DFT results

ordered Sn0.3Si0.7 (R3m); r²SCAN; density of states within about 0.4 eV of the Fermi level: 0.051 states/eV per atom
Ti7CN6 (R-3m), O substituting for N (ON) (site 2 of 3), 16.7% O doping; GGA-PBEsol; density of states within about 0.4 eV of the Fermi level: 0.411 states/eV per atom
CuZr2 (I4/mmm), Au substituting for Cu, 1 in 9; GGA-PBEsol; density of states within about 0.4 eV of the Fermi level: 0.705 states/eV per atom
In2AlP2Sb (P3m1), Se substituting for P (SeP) (next to 1 Al and 3 In), substitution level 1/8; GGA-PBEsol; density of states within about 0.4 eV of the Fermi level: 0.183 states/eV per atom
ZrPtSi2 (Pmc21); GGA-PBEsol; density of states within about 0.4 eV of the Fermi level: 0.468 states/eV per atom
Sr3CrN3 (P63/m), Co substituting for Cr, 1 in 4; PW91; density of states within about 0.4 eV of the Fermi level: 0.340 states/eV per atom; spin polarisation near the Fermi level: -16.35 %; net spin moment of the cell: 1.344 μB; largest spin moment on one atom: 0.983 μB
AuAg3In (R3m), +1.5% biaxial strain in the (0001) plane; r²SCAN; density of states within about 0.4 eV of the Fermi level: 0.302 states/eV per atom
Ga4Al2N5P (P3m1), neutral Al vacancy (site 2 of 2), 36-atom cell; GGA-PBE; density of states within about 0.4 eV of the Fermi level: 0.150 states/eV per atom